Simulation summary

rev-vdW-DF2 predicts that a monolayer of PtSe2 stacked on an identically oriented ZrS2 monolayer in the AbC AbC arrangement (site order bottom to top, uppercase = anion, coherently strained layers) (remark: not checked against measurements) has a valence band maximum relative to the vacuum above of -5.789 eV and a conduction band minimum relative to the vacuum above of -5.443 eV.
optB86b-vdW predicts that an AbbA CaB-stacked parallel HfSe2-on-GaSe heterobilayer (site order bottom to top, uppercase = anion, coherently strained layers) (remark: not checked against measurements) has a valence band maximum relative to the vacuum above of -5.679 eV and a conduction band minimum relative to the vacuum above of -5.127 eV.
LDA predicts that bilayer 3R-MoS2 with stacking sequence AbA-BcB from bottom to top (sites labeled bottom to top, uppercase for anions and lowercase for cations) (remark: not checked against measurements) has a valence band maximum relative to the vacuum above of -5.649 eV and a conduction band minimum relative to the vacuum above of -4.483 eV.
optB86b-vdW gives bilayer 3R-WS2 with stacking sequence AbA-BcB from bottom to top (0.5 GPa out-of-plane compression, bottom-to-top site notation, anions capitalized) (remark: not checked against measurements) a valence band maximum relative to the vacuum above of -5.515 eV and a conduction band minimum relative to the vacuum above of -4.109 eV.
optB86b-vdW predicts that the AbC BcA stacking configuration of parallel bilayer SnSe2 (sites labeled bottom to top, uppercase for anions and lowercase for cations) (remark: not checked against measurements) has a valence band maximum relative to the vacuum above of -6.069 eV and a conduction band minimum relative to the vacuum above of -5.650 eV.
optB86b-vdW gives a 3-layer WSe2 nanosheet with AbA–BcB–CbC interlayer registry (sites labeled bottom to top, uppercase for anions and lowercase for cations) (remark: not checked against measurements) a valence band maximum relative to the vacuum above of -5.111 eV and a conduction band minimum relative to the vacuum above of -3.930 eV.
HSE06 on r2SCAN+rVV10 geometries gives an antiparallel bilayer of HfS2 on H-MoTe2 in AbA CbA stacking (site order bottom to top, uppercase = anion, coherently strained layers) (remark: not checked against measurements) a valence band maximum relative to the vacuum above (at K) of -5.344 eV, a share of the valence band maximum on layer 1 from the bottom of 100 %, a share of the valence band maximum on layer 2 from the bottom of 0.00 %, a conduction band minimum relative to the vacuum above (at M) of -5.010 eV, a share of the conduction band minimum on layer 1 from the bottom of 1 % and a share of the conduction band minimum on layer 2 from the bottom of 99 %.
rev-vdW-DF2 with spin-orbit coupling gives monolayer ZrSe2 on a polar monolayer of α-In2Se3-type Ga2Se3 (1×1 on 1×1 cells, the polar layer strained to fit, the polar layer's dipole away from ZrSe2, which lies on its sixfold side) (remark: not checked against measurements) a valence band maximum relative to the vacuum above (at Γ) of -5.604 eV, a share of the valence band maximum on layer 1 from the bottom of 1 %, a share of the valence band maximum on layer 2 from the bottom of 99 %, a conduction band minimum relative to the vacuum above (at M) of -5.388 eV, a share of the conduction band minimum on layer 1 from the bottom of 10 % and a share of the conduction band minimum on layer 2 from the bottom of 90 %.
LDA gives a MoSSe-on-WSe2 heterobilayer in AbA BaB registry (S-Mo-Se with S at the interface) (site order bottom to top, uppercase = anion, coherently strained layers) (remark: not checked against measurements) a valence band maximum relative to the vacuum above of -4.744 eV and a conduction band minimum relative to the vacuum above of -3.942 eV.
r2SCAN+rVV10 predicts that a 3-layer stack of GaS in AbbA BccB AbbA stacking (sites labeled bottom to top, uppercase for anions and lowercase for cations) (remark: not checked against measurements) has a valence band maximum relative to the vacuum above (at 0.10 of the way from Γ to K) of -6.038 eV, a share of the valence band maximum on layer 1 from the bottom of 24 %, a share of the valence band maximum on layer 2 from the bottom of 52 %, a share of the valence band maximum on layer 3 from the bottom of 24 %, a conduction band minimum relative to the vacuum above (at M) of -3.846 eV and a share of the conduction band minimum on layer 1 from the bottom of 17 %.
rev-vdW-DF2 with spin-orbit coupling predicts that an AcBbA BcCaB-stacked α-In2Se3 bilayer with the fourfold-coordinated sides facing inward (in-plane lattice strained -4% along both axes, site letters run upward, cations lowercase and anions uppercase) (remark: not checked against measurements; a layer's own planes slip at some shifts, so it may keep its form only by symmetry) has a valence band maximum relative to the vacuum above (at Γ) of -6.055 eV, a share of the valence band maximum on layer 1 from the bottom of 0.00 %, a share of the valence band maximum on layer 2 from the bottom of 100 %, a conduction band minimum relative to the vacuum above (at Γ) of -5.737 eV, a share of the conduction band minimum on layer 1 from the bottom of 50 % and a share of the conduction band minimum on layer 2 from the bottom of 50 %.
rev-vdW-DF2 gives a 4-layer stack of MoSe2 in AbA CaC AcA CaC stacking (sites lettered from the bottom, anions in capitals) (remark: not checked against measurements) a valence band maximum relative to the vacuum above of -5.241 eV and a conduction band minimum relative to the vacuum above of -4.309 eV.
rev-vdW-DF2 with spin-orbit coupling predicts that ML WS2 atop polar ML CuInP2Se6 ((2×2)/(1×1) heterostructure, polar layer lattice-matched by strain and polarized away from the WS2 on its Cu-free face) (remark: not checked against measurements) has a valence band maximum relative to the vacuum above (at K in the supercell's folded zone) of -5.734 eV, a share of the valence band maximum on layer 1 from the bottom of 0.00 %, a share of the valence band maximum on layer 2 from the bottom of 100 %, a conduction band minimum relative to the vacuum above (at Γ in the supercell's folded zone) of -4.793 eV, a share of the conduction band minimum on layer 1 from the bottom of 96 % and a share of the conduction band minimum on layer 2 from the bottom of 4 %.
LDA predicts that an antiparallel bilayer of PtS2 on H-MoTe2 in AbA CbA stacking (site order bottom to top, uppercase = anion, coherently strained layers) (remark: not checked against measurements) has a valence band maximum relative to the vacuum above of -5.542 eV and a conduction band minimum relative to the vacuum above of -4.746 eV.
rev-vdW-DF2 with spin-orbit coupling predicts that a bilayer of WSSe (Se-W-S from the bottom) on MoSSe (S-Mo-Se from the bottom) in AbA CbC stacking (site order bottom to top, uppercase = anion, coherently strained layers) (remark: not checked against measurements) has a valence band maximum relative to the vacuum above (at K) of -5.791 eV, a share of the valence band maximum on layer 1 from the bottom of 1 %, a share of the valence band maximum on layer 2 from the bottom of 99 %, a conduction band minimum relative to the vacuum above (at 0.55 of the way from Γ to K) of -4.630 eV, a share of the conduction band minimum on layer 1 from the bottom of 66 % and a share of the conduction band minimum on layer 2 from the bottom of 34 %.
r2SCAN+rVV10 gives a monolayer of PtSe2 atop a polar Ga2S3 monolayer isostructural with α-In2Se3 (1×1/1×1 stack, matching strain applied to the polar layer, its 6-fold side facing PtSe2 and its polarization P pointing away) (remark: not checked against measurements) a valence band maximum relative to the vacuum above (at 0.34 of the way from Γ to K) of -5.958 eV, a share of the valence band maximum on layer 1 from the bottom of 10 %, a share of the valence band maximum on layer 2 from the bottom of 90 %, a conduction band minimum relative to the vacuum above (at Γ) of -5.271 eV, a share of the conduction band minimum on layer 1 from the bottom of 96 % and a share of the conduction band minimum on layer 2 from the bottom of 4 %.